First-principles data

At the PET-MAD-S 1.6 (machine-learned potential) level, mercury(II) sulfide (P6₃mc) shows a lowest optical phonon at the zone centre (negative if imaginary) of 17.89 cm⁻¹. At the SevenNet-0 (machine-learned potential) level, Sn2PbSiO8 (P2) shows a lowest optical phonon at the zone centre (negative if imaginary) of 105.1 cm⁻¹. At the optB88-vdW level, θ-tantalum(III) nitride (P6̄m2) (-3% biaxial strain in the (0001) plane) shows a lowest optical phonon at the zone centre (negative if imaginary) of 544.5 cm⁻¹. At the PET-MAD-S 1.6+D3(BJ) (machine-learned potential) level, Hf₃S₄Se₂ (P3m1) shows a lowest optical phonon at the zone centre (negative if imaginary) of 12.39 cm⁻¹. At the GFN1-xTB (tight binding) level, WZrSSe3 (P3m1) (remark: doubtful: it relaxed to a cell whose proportions differ from the given one's by over 8%) shows a lowest optical phonon at the zone centre (negative if imaginary) of 17.65 cm⁻¹. At the DFT-PBE level, the scandium thallium selenide ScTlSe₂ (R3̄m) shows a lowest optical phonon at the zone centre (negative if imaginary) of 42.42 cm⁻¹. According to PET-OMAD-S (machine-learned potential), the indium gallium antimonide InGa₂Sb₃ (Imm2) has a lowest optical phonon at the zone centre (negative if imaginary) of 40.83 cm⁻¹. According to PET-OMAD-S (machine-learned potential), Cd₂SeTe (R3̄m) has a lowest optical phonon at the zone centre (negative if imaginary) of 33.48 cm⁻¹. At the DFT-PBEsol level, the scandium indium gallium oxide Sc₂InGaO₆ (P3̄m1) (+1% biaxial strain in the (0001) plane) shows a lowest optical phonon at the zone centre (negative if imaginary) of 64.29 cm⁻¹ and a mean electronic relative permittivity of 4.847. At the MACE-MPA-0 (machine-learned potential) level, the Ag-Cu-In compound AgCu₂In (P3m1) shows a lowest optical phonon at the zone centre (negative if imaginary) of 48.92 cm⁻¹. According to DFT-PBEsol, CrMoN2 (P-3m1) has a lowest optical phonon at the zone centre (negative if imaginary) of 183.8 cm⁻¹. At the MACE-MPA-0 (machine-learned potential) level, GaAlP2 (P-4m2) shows a lowest optical phonon at the zone centre (negative if imaginary) of 117.5 cm⁻¹. At the DFT (LDA) level, Cu₂SeTe (P6̄m2) (-0.8% uniaxial strain along [0001]) shows a lowest optical phonon at the zone centre (negative if imaginary) of 95.54 cm⁻¹. At the DFT-PBEsol level, diindium pentatelluride (I4/m) (+2.25% uniaxial strain along [001]) shows a lowest optical phonon at the zone centre (negative if imaginary) of 39.12 cm⁻¹. At the MACE-MPA-0 (machine-learned potential) level, the strontium lead ruthenium oxide Sr₂PbRuO₆ (I4/m) shows a lowest optical phonon at the zone centre (negative if imaginary) of -110.4 cm⁻¹. At the SevenNet-0 (machine-learned potential) level, MnPtPdNi5 (Pmmm) shows a lowest optical phonon at the zone centre (negative if imaginary) of 70.83 cm⁻¹. At the rev-vdW-DF2 level, NaPO3 (R3m) (on the lattice of AgPO3) shows a lowest optical phonon at the zone centre (negative if imaginary) of -89.64 cm⁻¹. At the Tersoff (force field) level, GeSi₃ (P3m1) (-0.8% uniaxial strain along [0001]) shows a lowest optical phonon at the zone centre (negative if imaginary) of 142.4 cm⁻¹. According to DFT-r2SCAN, the indium gallium arsenide In₃GaAs₄ (R3m) (+0.8% biaxial strain in the (0001) plane) has a lowest optical phonon at the zone centre (negative if imaginary) of 37.95 cm⁻¹. According to DFT-PBEsol, the cadmium mercury telluride Cd₂HgTe₃ (I4̄m2) has a lowest optical phonon at the zone centre (negative if imaginary) of 25.77 cm⁻¹. At the DFT-PBEsol level, TiAl (P-6m2) (-3% biaxial strain in the (0001) plane, other dimensions held) shows a lowest optical phonon at the zone centre (negative if imaginary) of 186.1 cm⁻¹. At the Stillinger-Weber (force field) level, CdHgSSe (P3m1) shows a lowest optical phonon at the zone centre (negative if imaginary) of 64.79 cm⁻¹. According to DFT-PBEsol, the Li-Cd-Pb compound Li₂CdPb (Fm3̄m) has a lowest optical phonon at the zone centre (negative if imaginary) of 73.72 cm⁻¹. According to PET-OMat-S (machine-learned potential), MoSiC₂ (P6₃mc) has a lowest optical phonon at the zone centre (negative if imaginary) of 73.09 cm⁻¹.